DFT results

* aqueous [Pd(NH3)4]²⁺, square planar, singlet: ωB97M-V/SMD//B3LYP-D4 with no outer waters Pd-NH3 bond order (Wiberg) 0.38